Crystal  System  Functional  Remark  Result
amorphous Ga-Zn oxide (Ga:Zn = 5:1)  Zn atom (bonded to 4 O at 1.96 to 2.07 Å), defect-free, quenched sample 8  LAK on r²SCAN geometries  such values missed their lab check; a learned potential made the glass; the sign means little, as η is near 1  ⁶⁷Zn quadrupolar coupling constant C_Q 18.0 MHz
a-In–Ga–Zn–O with cation ratio In:Ga:Zn = 1:1:2  Zn atom (bonded to 4 O; 3.29 Å from the defect) at interstitial H (charge -1; as a hydroxyl; nearest metals Zn at 2.4 Å, Zn at 2.5 Å, Zn at 2.6 Å, Zn at 2.7 Å and In at 2.8 Å)  r²SCAN  such values missed their lab check; a learned potential made the glass; it may ionize in a larger cell; metals trap two of the electrons, and in HSE06 such forms are almost never as stable as charge +1  ⁶⁷Zn quadrupolar coupling constant C_Q -20.4 MHz; electric-field-gradient (EFG) asymmetry η 0.61
amorphous In-Ga-Zn oxide (In:Ga:Zn = 1:3:6)  Zn atom (bonded to 4 O; 3.43 Å from the defect) at an O vacancy holding two H (charge 0; as two H on metals; the missing O was bonded to 1 Ga and 3 Zn; nearest metals Ga at 1.6 Å, Zn at 2.1 Å, Zn at 2.2 Å, Zn at 2.7 Å and Zn at 3.4 Å)  LAK on r²SCAN geometries  such values missed their lab check; a learned potential made the glass  ⁶⁷Zn quadrupolar coupling constant C_Q 18.6 MHz
a-In–Ga–Zn–O with cation ratio In:Ga:Zn = 2:1:3  Zn atom (neighbours O at 1.89, 1.94, 1.97 and 2.05 Å; nearest metal Zn at 2.73 Å; 2.72 Å from the defect) at interstitial H (charge +1; as a hydroxyl; nearest metals Ga at 2.4 Å, In at 2.5 Å, Zn at 2.6 Å, Zn at 2.7 Å and In at 3.2 Å)  LAK on r²SCAN geometries  such values missed their lab check; a learned potential made the glass; includes a lasting rearrangement of the glass; the sign means little, as η is near 1  ⁶⁷Zn quadrupolar coupling constant C_Q -27.8 MHz; electric-field-gradient (EFG) asymmetry η 1
amorphous InZnO_x (In/Zn = 1/3)  Zn atom (bonded to 4 O; 3.49 Å from the defect) at an O vacancy with one H 3.5 Å away (charge -1; as H on metal; the missing O was bonded to 1 In and 3 Zn; the metals nearest to the vacant site are Zn at 1.5 Å, Zn at 2.0 Å, Zn at 2.1 Å, In at 2.1 Å and In at 3.5 Å)  r²SCAN  such values missed their lab check; a learned potential made the glass; it may ionize in a larger cell; metals trap two of the electrons, and in HSE06 such forms are almost never as stable as charge +1  ⁶⁷Zn quadrupolar coupling constant C_Q 20.3 MHz; electric-field-gradient (EFG) asymmetry η 0.50
amorphous GaZnO_x (Ga/Zn = 1/5)  Zn atom (bonded to 4 O; 2.29 Å from the defect) at interstitial H (charge +1; as a hydroxyl; nearest metals Zn at 2.3 Å, Zn at 2.3 Å, Zn at 2.4 Å, Zn at 2.6 Å and Zn at 2.9 Å)  r²SCAN  such values missed their lab check; a learned potential made the glass  ⁶⁷Zn quadrupolar coupling constant C_Q -15.6 MHz; electric-field-gradient (EFG) asymmetry η 0.88
amorphous In-Ga-Zn oxide (In:Ga:Zn = 1:4:1)  Zn atom (bonded to 4 O at 1.91 to 2.08 Å), defect-free, quenched sample 7  r²SCAN with semicore states  such values missed their lab check; a learned potential made the glass  ⁶⁷Zn quadrupolar coupling constant C_Q 49.9 MHz
a-In–Ga–Zn–O with cation ratio In:Ga:Zn = 2:1:1  Zn atom (bonded to 4 O; 3.36 Å from the defect) at an O vacancy holding one H (charge -1; as H on metal; the missing O was bonded to 1 Ga and 2 Zn; nearest metals Zn at 1.6 Å, Ga at 1.6 Å, Zn at 2.6 Å, Zn at 2.7 Å and Zn at 3.4 Å)  r²SCAN  such values missed their lab check; a learned potential made the glass; it may ionize in a larger cell; metals trap two of the electrons, and in HSE06 such forms are almost never as stable as charge +1  ⁶⁷Zn quadrupolar coupling constant C_Q -9.6 MHz; electric-field-gradient (EFG) asymmetry η 0.65
amorphous Ga-Zn oxide (Ga:Zn = 2:1)  Zn atom (with a share of the trapped electrons; neighbours O at 1.98, 2.04 and 2.09 Å; nearest metal Ga at 2.35 Å; 1.25 Å from the defect) at an O vacancy with one H 4.1 Å away (charge -1; as H on metal; the missing O was bonded to 2 Ga and 1 Zn; the metals nearest to the vacant site are Zn at 1.3 Å, Ga at 1.4 Å, Ga at 2.5 Å, Ga at 3.3 Å and Ga at 3.7 Å)  HSE06 on r²SCAN geometries  such values missed their lab check; a learned potential made the glass; metals trap two of the electrons; includes a lasting rearrangement of the glass  ⁶⁷Zn quadrupolar coupling constant C_Q -27.5 MHz; electric-field-gradient (EFG) asymmetry η 0.33
amorphous InZnO_x (In/Zn = 1/5)  Zn atom (bonded to 4 O; 3.78 Å from the defect) at interstitial H (charge +1; as a hydroxyl; nearest metals Zn at 2.2 Å, Zn at 2.3 Å, Zn at 2.5 Å, Zn at 2.8 Å and Zn at 2.9 Å)  HSE06 on r²SCAN geometries  such values missed their lab check; a learned potential made the glass  ⁶⁷Zn quadrupolar coupling constant C_Q 18.6 MHz
amorphous InZnO_x (In/Zn = 5/1)  Zn atom (bonded to 5 O; 2.51 Å from the defect) at interstitial H (charge +1; as a hydroxyl; nearest metals Zn at 2.5 Å, Zn at 2.5 Å, In at 2.7 Å, In at 2.7 Å and In at 2.8 Å)  HSE06 on r²SCAN geometries  such values missed their lab check; a learned potential made the glass  ⁶⁷Zn quadrupolar coupling constant C_Q -17.6 MHz
amorphous InZnO_x (In/Zn = 1/2)  Zn atom (bonded to 4 O at 1.90 to 2.01 Å), non-defective cell, melt-quench realization 3  r²SCAN with semicore states  such values missed their lab check; a learned potential made the glass  ⁶⁷Zn quadrupolar coupling constant C_Q -17.1 MHz
a-In–Ga–Zn–O with cation ratio In:Ga:Zn = 5:1:3  Zn atom (bonded to 4 O at 1.90 to 2.10 Å), non-defective cell, melt-quench realization 6  LAK on r²SCAN geometries  such values missed their lab check; a learned potential made the glass  ⁶⁷Zn quadrupolar coupling constant C_Q -28.4 MHz
a-In–Ga–Zn–O with cation ratio In:Ga:Zn = 2:1:2  Zn atom (bonded to 4 O at 1.91 to 2.13 Å), non-defective cell, melt-quench realization 7  r²SCAN with semicore states  such values missed their lab check; a learned potential made the glass  ⁶⁷Zn quadrupolar coupling constant C_Q 19.4 MHz
amorphous GaZnO_x (Ga/Zn = 1/1)  Zn atom (bonded to 4 O at 1.91 to 2.01 Å), non-defective cell, melt-quench realization 3  LAK on r²SCAN geometries  such values missed their lab check; a learned potential made the glass  ⁶⁷Zn quadrupolar coupling constant C_Q -12.9 MHz
a-In–Ga–Zn–O with cation ratio In:Ga:Zn = 3:2:1  Zn atom (bonded to 4 O at 1.93 to 2.06 Å), non-defective cell, melt-quench realization 8  LAK on r²SCAN geometries  such values missed their lab check; a learned potential made the glass  ⁶⁷Zn quadrupolar coupling constant C_Q -20.2 MHz